DFT results

formula; space group; case; functional; remark; E − E_bulk per atom at 0 K [eV atom⁻¹]; excess energy per unit nominal surface area at 0 K [J/m2]
dinickel silicide; Pnma, orthorhombic; suspended (010)-oriented film, 0.74 nm in thickness,, 4-layer slab; RPBE on rescaled r2SCAN geometries; not checked against measurements; 0.329; 1.76
rhenium; P6₃/mmc, hexagonal; suspended (101̄0)-oriented film, 1.91 nm in thickness,, slab of 16 atomic layers cleaved to leave Re 0.80 Å above the underlying plane on each face; PBEsol on rescaled r2SCAN geometries; not checked against measurements; 0.312; 3.27